Computed values

Task: estimate the r2SCAN result for W2NaN3 (P63/mmc).
Answer: theoretical density 11.38 g/cc, decomposition energy (negative if stable) -108 meV/atom, atomization energy per atom 5.89 eV/atom and density of states at the Fermi energy 0.14 per eV per atom

Task: estimate the r2SCAN result for MoVLiN3 (P63mc).
Answer: E_f -0.90 eV/atom

Task: estimate the r²SCAN+rVV10 result for Sr16CoCuSi30 (Pmm2).
Answer: E_f -0.41 eV/atom

Q: What does r²SCAN+rVV10 give for BeZn3Se4 (I-42m)?
A: The E_f is -0.85 eV/atom.

Q: What does r2SCAN give for Ba3BN3 (Cmcm)?
A: The theoretical density is 5.25 g/cc and the atomization energy per atom is 4.82 eV/atom.

Task: estimate the r2SCAN result for AlScLa2O6 (P21/c).
Answer: shear modulus G 97 GPa and Young's modulus E 246 GPa

Task: estimate the r2SCAN result for RhCoZnO4 (Imma).
Answer: calculated band gap 1.00 eV

Q: What does isotropic Eliashberg theory in r²SCAN give for B32 ZnLi (spin-orbit: if heavy)?
A: The isotropic Eliashberg T_c (r2SCAN, SOC-corrected where applicable) is 0.6 K.

Q: What does HSE06 give for Al4MnAs2P2Se (Imm2)?
A: The E_f is -0.72 eV/atom.

Task: estimate the Boltzmann equation in r²SCAN result for La4Bi2Mn2O4Te (I4/mmm) (temperature: 300).
Answer: mean relative phonon linewidth at room temperature (r2SCAN) 1.8 % and relative coherence contribution to the lattice thermal conductivity at room temperature (BTE, r2SCAN) 4.00 %

Task: estimate the r2SCAN result for GaLa3N4 (Pmc21).
Answer: total magnetic moment per atom 0.00 μB/atom

Task: estimate the r²SCAN, from the Fermi surface result for InZn3Ag3 (I4mm).
Answer: mean intraband plasma frequency 7.62 eV